DFT results

compound; system; method; remark; result
two-atom system of uncharged K and Hf in free space; lowest-energy electronic solution found, interaction potential in units of the bare nucleus–nucleus Coulomb energy; scalar-relativistic r²SCAN; "not checked against measurements; lacks spin-orbit coupling, which matters here"; "screening function χ at an internuclear separation of 2.8 Å -1.81e-05; screening function χ at an internuclear separation of 3 Å -4.03e-05"
an isolated pair of neutral Au atoms; lowest electronic state found, the interaction energy over the bare nuclei's repulsion; scalar-relativistic r²SCAN; not checked against measurements; "screening function χ at an internuclear separation of 1.6 Å 0.000428; screening function χ at an internuclear separation of 1.8 Å 0.000157; screening function χ at an internuclear separation of 2 Å 2.17e-05; screening function χ at an internuclear separation of 2.2 Å -4.01e-05; screening function χ at an internuclear separation of 2.4 Å -6.37e-05"
two-atom system of uncharged Ge and I in free space; lowest-energy electronic solution found, interaction potential in units of the bare nucleus–nucleus Coulomb energy; scalar-relativistic r²SCAN; not checked against measurements; "screening function χ at an internuclear separation of 1.3 Å 0.00290; screening function χ at an internuclear separation of 1.4 Å 0.00207; screening function χ at an internuclear separation of 1.5 Å 0.00145; screening function χ at an internuclear separation of 1.6 Å 0.000970; screening function χ at an internuclear separation of 1.8 Å 0.000332; screening function χ at an internuclear separation of 2 Å -2.65e-05"
two-atom system of uncharged Sb and W in free space; lowest-energy electronic solution found, interaction potential in units of the bare nucleus–nucleus Coulomb energy; scalar-relativistic r²SCAN; "not checked against measurements; lacks spin-orbit coupling, which matters here"; "screening function χ at an internuclear separation of 1.1 Å 0.00383; screening function χ at an internuclear separation of 1.2 Å 0.00275; screening function χ at an internuclear separation of 1.3 Å 0.00197; screening function χ at an internuclear separation of 1.4 Å 0.00141; screening function χ at an internuclear separation of 1.5 Å 0.000997; screening function χ at an internuclear separation of 1.6 Å 0.000678"
two-atom system of uncharged Na and Xe in free space; lowest-energy electronic solution found, interaction potential in units of the bare nucleus–nucleus Coulomb energy; scalar-relativistic r²SCAN; not checked against measurements; "screening function χ at an internuclear separation of 2 Å 0.000975; screening function χ at an internuclear separation of 2.2 Å 0.000562; screening function χ at an internuclear separation of 2.4 Å 0.000324; screening function χ at an internuclear separation of 2.6 Å 0.000191; screening function χ at an internuclear separation of 2.8 Å 0.000115; screening function χ at an internuclear separation of 3 Å 7.2e-05"
two-atom system of uncharged Zn and Te in free space; lowest-energy electronic solution found, interaction potential in units of the bare nucleus–nucleus Coulomb energy; scalar-relativistic r²SCAN; not checked against measurements; "screening function χ at an internuclear separation of 1.3 Å 0.00237; screening function χ at an internuclear separation of 1.4 Å 0.00163; screening function χ at an internuclear separation of 1.5 Å 0.00110; screening function χ at an internuclear separation of 1.6 Å 0.000717; screening function χ at an internuclear separation of 1.8 Å 0.000247; screening function χ at an internuclear separation of 2 Å 1.51e-05"
two-atom system of uncharged V and Pb in free space; lowest-energy electronic solution found, interaction potential in units of the bare nucleus–nucleus Coulomb energy; scalar-relativistic r²SCAN; "not checked against measurements; r2SCAN's free V atom has a configuration that isn't the lowest in CCSD(T); lacks spin-orbit coupling, which matters here"; "screening function χ at an internuclear separation of 1.6 Å 0.000951; screening function χ at an internuclear separation of 1.8 Å 0.000417; screening function χ at an internuclear separation of 2 Å 0.000123; screening function χ at an internuclear separation of 2.2 Å -2.35e-05; screening function χ at an internuclear separation of 2.4 Å -0.000110"
two-atom system of uncharged Cs and Os in free space; lowest-energy electronic solution found, interaction potential in units of the bare nucleus–nucleus Coulomb energy; scalar-relativistic r²SCAN; not checked against measurements; "screening function χ at an internuclear separation of 0.9 Å 0.00778; screening function χ at an internuclear separation of 1 Å 0.00547; screening function χ at an internuclear separation of 1.1 Å 0.00384"
an isolated pair of neutral Be and S atoms; lowest electronic state found, the interaction energy over the bare nuclei's repulsion; scalar-relativistic r²SCAN; not checked against measurements; "screening function χ at an internuclear separation of 1.3 Å 0.00227; screening function χ at an internuclear separation of 1.4 Å -0.00158; screening function χ at an internuclear separation of 1.5 Å -0.00422"
two-atom system of uncharged C and Zn in free space; lowest-energy electronic solution found, interaction potential in units of the bare nucleus–nucleus Coulomb energy; scalar-relativistic r²SCAN; not checked against measurements; "screening function χ at an internuclear separation of 0.9 Å 0.0148; screening function χ at an internuclear separation of 1 Å 0.0103; screening function χ at an internuclear separation of 1.1 Å 0.00699; screening function χ at an internuclear separation of 1.2 Å 0.00448; screening function χ at an internuclear separation of 1.3 Å 0.00263; screening function χ at an internuclear separation of 1.4 Å 0.00129"
two-atom system of uncharged Ne and P in free space; lowest-energy electronic solution found, interaction potential in units of the bare nucleus–nucleus Coulomb energy; scalar-relativistic r²SCAN; not checked against measurements; "screening function χ at an internuclear separation of 2.4 Å 0.000471; screening function χ at an internuclear separation of 2.6 Å 0.000251; screening function χ at an internuclear separation of 2.8 Å 0.000126; screening function χ at an internuclear separation of 3 Å 5.74e-05"
two-atom system of uncharged P and Mo in free space; lowest-energy electronic solution found, interaction potential in units of the bare nucleus–nucleus Coulomb energy; scalar-relativistic r²SCAN; not checked against measurements; "screening function χ at an internuclear separation of 1.1 Å 0.00828; screening function χ at an internuclear separation of 1.2 Å 0.00569; screening function χ at an internuclear separation of 1.3 Å 0.00386; screening function χ at an internuclear separation of 1.4 Å 0.00246; screening function χ at an internuclear separation of 1.5 Å 0.00142; screening function χ at an internuclear separation of 1.6 Å 0.000662"
two-atom system of uncharged Xe and Pb in free space; lowest-energy electronic solution found, interaction potential in units of the bare nucleus–nucleus Coulomb energy; scalar-relativistic r²SCAN; not checked against measurements; "screening function χ at an internuclear separation of 0.4 Å 0.0586; screening function χ at an internuclear separation of 0.45 Å 0.0464; screening function χ at an internuclear separation of 0.5 Å 0.0375; screening function χ at an internuclear separation of 0.6 Å 0.0253; screening function χ at an internuclear separation of 0.7 Å 0.0173; screening function χ at an internuclear separation of 0.8 Å 0.0122"
two-atom system of uncharged Zn and Xe in free space; lowest-energy electronic solution found, interaction potential in units of the bare nucleus–nucleus Coulomb energy; scalar-relativistic r²SCAN; not checked against measurements; "screening function χ at an internuclear separation of 0.7 Å 0.0230; screening function χ at an internuclear separation of 0.8 Å 0.0160; screening function χ at an internuclear separation of 0.9 Å 0.0110; screening function χ at an internuclear separation of 1 Å 0.00760; screening function χ at an internuclear separation of 1.1 Å 0.00537; screening function χ at an internuclear separation of 1.2 Å 0.00387"
two-atom system of uncharged Ne and Ni in free space; lowest-energy electronic solution found, interaction potential in units of the bare nucleus–nucleus Coulomb energy; scalar-relativistic r²SCAN; not checked against measurements; "screening function χ at an internuclear separation of 1 Å 0.0100; screening function χ at an internuclear separation of 1.1 Å 0.00657; screening function χ at an internuclear separation of 1.2 Å 0.00425; screening function χ at an internuclear separation of 1.3 Å 0.00275; screening function χ at an internuclear separation of 1.4 Å 0.00182; screening function χ at an internuclear separation of 1.5 Å 0.00123"
an isolated pair of neutral Be and Cs atoms; lowest electronic state found, the interaction energy over the bare nuclei's repulsion; scalar-relativistic r²SCAN; not checked against measurements; "screening function χ at an internuclear separation of 2.6 Å 0.000306; screening function χ at an internuclear separation of 2.8 Å 8.22e-05; screening function χ at an internuclear separation of 3 Å -3.56e-05; screening function χ at an internuclear separation of 3.25 Å -0.000241"
an isolated pair of neutral Ru and Cd atoms; lowest electronic state found, the interaction energy over the bare nuclei's repulsion; scalar-relativistic r²SCAN; not checked against measurements; "screening function χ at an internuclear separation of 0.35 Å 0.0962; screening function χ at an internuclear separation of 0.4 Å 0.0753; screening function χ at an internuclear separation of 0.45 Å 0.0606; screening function χ at an internuclear separation of 0.5 Å 0.0498; screening function χ at an internuclear separation of 0.6 Å 0.0342; screening function χ at an internuclear separation of 0.7 Å 0.0230"
two-atom system of uncharged P and Cu in free space; lowest-energy electronic solution found, interaction potential in units of the bare nucleus–nucleus Coulomb energy; scalar-relativistic r²SCAN; not checked against measurements; "screening function χ at an internuclear separation of 0.2 Å 0.265; screening function χ at an internuclear separation of 0.25 Å 0.207; screening function χ at an internuclear separation of 0.3 Å 0.163; screening function χ at an internuclear separation of 0.35 Å 0.128; screening function χ at an internuclear separation of 0.4 Å 0.101; screening function χ at an internuclear separation of 0.45 Å 0.0815"
two-atom system of uncharged F and Sn in free space; lowest-energy electronic solution found, interaction potential in units of the bare nucleus–nucleus Coulomb energy; scalar-relativistic r²SCAN; not checked against measurements; "screening function χ at an internuclear separation of 1.1 Å 0.00734; screening function χ at an internuclear separation of 1.2 Å 0.00440; screening function χ at an internuclear separation of 1.3 Å 0.00234; screening function χ at an internuclear separation of 1.4 Å 0.000931; screening function χ at an internuclear separation of 1.5 Å -2.38e-05; screening function χ at an internuclear separation of 1.6 Å -0.000657"
two-atom system of uncharged Si and Hf in free space; lowest-energy electronic solution found, interaction potential in units of the bare nucleus–nucleus Coulomb energy; scalar-relativistic r²SCAN; "not checked against measurements; lacks spin-orbit coupling, which matters here"; "screening function χ at an internuclear separation of 0.9 Å 0.0113; screening function χ at an internuclear separation of 1 Å 0.00806; screening function χ at an internuclear separation of 1.1 Å 0.00565; screening function χ at an internuclear separation of 1.2 Å 0.00392; screening function χ at an internuclear separation of 1.3 Å 0.00270; screening function χ at an internuclear separation of 1.4 Å 0.00185"
two-atom system of uncharged Sc and Ti in free space; lowest-energy electronic solution found, interaction potential in units of the bare nucleus–nucleus Coulomb energy; scalar-relativistic r²SCAN; "not checked against measurements; r2SCAN's free Ti atom has a configuration that isn't the lowest in CCSD(T)"; "screening function χ at an internuclear separation of 0.8 Å 0.0214; screening function χ at an internuclear separation of 0.9 Å 0.0151; screening function χ at an internuclear separation of 1 Å 0.0107; screening function χ at an internuclear separation of 1.1 Å 0.00746; screening function χ at an internuclear separation of 1.2 Å 0.00511; screening function χ at an internuclear separation of 1.3 Å 0.00336"
two-atom system of uncharged Cr and Tc in free space; lowest-energy electronic solution found, interaction potential in units of the bare nucleus–nucleus Coulomb energy; scalar-relativistic r²SCAN; not checked against measurements; "screening function χ at an internuclear separation of 0.25 Å 0.177; screening function χ at an internuclear separation of 0.3 Å 0.140; screening function χ at an internuclear separation of 0.35 Å 0.109; screening function χ at an internuclear separation of 0.4 Å 0.0867; screening function χ at an internuclear separation of 0.45 Å 0.0700; screening function χ at an internuclear separation of 0.5 Å 0.0570"
an isolated pair of neutral V and Cd atoms; lowest electronic state found, the interaction energy over the bare nuclei's repulsion; scalar-relativistic r²SCAN; "not checked against measurements; r2SCAN's free V atom has a configuration that isn't the lowest in CCSD(T)"; "screening function χ at an internuclear separation of 1.6 Å 0.00127; screening function χ at an internuclear separation of 1.8 Å 0.000647; screening function χ at an internuclear separation of 2 Å 0.000307; screening function χ at an internuclear separation of 2.2 Å 0.000105; screening function χ at an internuclear separation of 2.4 Å -7.65e-06; screening function χ at an internuclear separation of 2.6 Å -6.18e-05"
two-atom system of uncharged Se and Ta in free space; lowest-energy electronic solution found, interaction potential in units of the bare nucleus–nucleus Coulomb energy; scalar-relativistic r²SCAN; "not checked against measurements; lacks spin-orbit coupling, which matters here"; "screening function χ at an internuclear separation of 1.6 Å 0.000416; screening function χ at an internuclear separation of 1.8 Å -1.62e-05; screening function χ at an internuclear separation of 2 Å -0.000231"
two-atom system of uncharged Zn and Pd in free space; lowest-energy electronic solution found, interaction potential in units of the bare nucleus–nucleus Coulomb energy; scalar-relativistic r²SCAN; not checked against measurements; "screening function χ at an internuclear separation of 0.7 Å 0.0217; screening function χ at an internuclear separation of 0.8 Å 0.0149; screening function χ at an internuclear separation of 0.9 Å 0.0104; screening function χ at an internuclear separation of 1 Å 0.00733; screening function χ at an internuclear separation of 1.1 Å 0.00512; screening function χ at an internuclear separation of 1.2 Å 0.00352"
two-atom system of uncharged Ti and Se in free space; lowest-energy electronic solution found, interaction potential in units of the bare nucleus–nucleus Coulomb energy; scalar-relativistic r²SCAN; not checked against measurements; "screening function χ at an internuclear separation of 0.25 Å 0.187; screening function χ at an internuclear separation of 0.3 Å 0.146; screening function χ at an internuclear separation of 0.35 Å 0.118; screening function χ at an internuclear separation of 0.4 Å 0.0951; screening function χ at an internuclear separation of 0.45 Å 0.0746; screening function χ at an internuclear separation of 0.5 Å 0.0594"
two-atom system of uncharged Pd and La in free space; lowest-energy electronic solution found, interaction potential in units of the bare nucleus–nucleus Coulomb energy; scalar-relativistic r²SCAN; "not checked against measurements; r2SCAN's free La atom has a configuration that isn't the lowest in CCSD(T)"; "screening function χ at an internuclear separation of 1.8 Å 5.55e-05; screening function χ at an internuclear separation of 2 Å -0.000138; screening function χ at an internuclear separation of 2.2 Å -0.000221"
two-atom system of uncharged Ti and Os in free space; lowest-energy electronic solution found, interaction potential in units of the bare nucleus–nucleus Coulomb energy; scalar-relativistic r²SCAN; not checked against measurements; "screening function χ at an internuclear separation of 0.3 Å 0.117; screening function χ at an internuclear separation of 0.35 Å 0.0910; screening function χ at an internuclear separation of 0.4 Å 0.0711; screening function χ at an internuclear separation of 0.45 Å 0.0560; screening function χ at an internuclear separation of 0.5 Å 0.0446; screening function χ at an internuclear separation of 0.6 Å 0.0293"
an isolated pair of neutral Si and Tl atoms; lowest electronic state found, the interaction energy over the bare nuclei's repulsion; scalar-relativistic r²SCAN; "not checked against measurements; lacks spin-orbit coupling, which matters here"; "screening function χ at an internuclear separation of 1 Å 0.00834; screening function χ at an internuclear separation of 1.1 Å 0.00585; screening function χ at an internuclear separation of 1.2 Å 0.00413; screening function χ at an internuclear separation of 1.3 Å 0.00293; screening function χ at an internuclear separation of 1.4 Å 0.00206; screening function χ at an internuclear separation of 1.5 Å 0.00142"
two-atom system of uncharged He and Ru in free space; lowest-energy electronic solution found, interaction potential in units of the bare nucleus–nucleus Coulomb energy; scalar-relativistic r²SCAN; not checked against measurements; "screening function χ at an internuclear separation of 2.2 Å 0.000483; screening function χ at an internuclear separation of 2.4 Å 0.000334; screening function χ at an internuclear separation of 2.6 Å 0.000231; screening function χ at an internuclear separation of 2.8 Å 0.000157; screening function χ at an internuclear separation of 3 Å 0.000105"
two-atom system of uncharged As and Sb in free space; lowest-energy electronic solution found, interaction potential in units of the bare nucleus–nucleus Coulomb energy; scalar-relativistic r²SCAN; not checked against measurements; screening function χ at an internuclear separation of 2.2 Å -0.000282
two-atom system of uncharged Lu and Bi in free space; lowest-energy electronic solution found, interaction potential in units of the bare nucleus–nucleus Coulomb energy; scalar-relativistic r²SCAN; not checked against measurements; "screening function χ at an internuclear separation of 0.45 Å 0.0413; screening function χ at an internuclear separation of 0.5 Å 0.0321; screening function χ at an internuclear separation of 0.6 Å 0.0198; screening function χ at an internuclear separation of 0.7 Å 0.0128; screening function χ at an internuclear separation of 0.8 Å 0.00849; screening function χ at an internuclear separation of 0.9 Å 0.00576"